DFT results

* zinc-blende HgSe (F-43m): PBEsol K_0 51 GPa; vs experimental value: bulk modulus = 50 GPa (zincblende)
* monoclinic LuZnGaO4 (P2/m, no. 10), temperature: 600, bands: hse06, carriers: holes, doping: 19: phonons at Γ and the response to a field (r²SCAN) relative permittivity ε_r (static, AMSET input) 13.3, effective polar-optical-phonon (POP) energy 67 meV
* tetragonal Mg30MnCrO32 (P4/mmm, no. 123): Boltzmann equation in r²SCAN+U (remark: without scattering by spins) r2SCAN+U Boltzmann-transport phonon thermal conductivity anisotropy factor (highest/lowest direction) at T = 300 K 1.12, lowest directional κ_L at 300 K (r2SCAN+U, phonon BTE) 21.68 W/mK, isotropically averaged lattice contribution to the thermal conductivity at 300 K (DFT+U, r2SCAN functional) 23.41 W/mK
* (110) tetragonal Ti3P surface (P42/n, no. 86): r²SCAN E_vac − E_F 3.2 eV